DFT results

| crystal | space group | method | E_form [eV/atom] |
|---|---|---|---|
| La3Ni7Zn2 | R-3m | DFT (r2SCAN) | -0.30 |
| BaAuGeTe3 | P21/m, no. 11 | r2SCAN+rVV10 | -0.65 |
| Pd2ZrSn | P63/mmc | DFT (r2SCAN) | -0.72 |
| KZn4As3 | R-3m, no. 166 | DFT (r2SCAN) | -0.38 |
| NiMn2SnO6 | P1, no. 1 | r2SCAN+U | -1.79 |
| Pd2GaTe3 | P-3m1 | r2SCAN+rVV10 | -0.34 |
| Ho3FeB7 | Cmcm, no. 63 | DFT (r2SCAN) | -0.65 |
| VCuGa | I4mm | DFT (r2SCAN) | -0.14 |
| Au3Zn4 | Immm, no. 71 | DFT (r2SCAN) | -0.20 |
| GeNF | Cmc21, no. 36 | r2SCAN+rVV10 | -1.21 |
| FePt12Zn3 | P4/mmm, no. 123 | DFT (r2SCAN) | -0.35 |
| Ba4Au2N | P21/m | DFT (r2SCAN) | -0.64 |
| CaCu2BS4 | I-42m, no. 121 | DFT (r2SCAN) | -0.89 |
| Na2MgThTe4 | P2/m, no. 10 | r2SCAN+rVV10 | -1.25 |
| Mg5Ag6In | Immm, no. 71 | DFT (r2SCAN) | -0.20 |
| OsBr6F2 | P21/c, no. 14 | r2SCAN+rVV10 | -0.56 |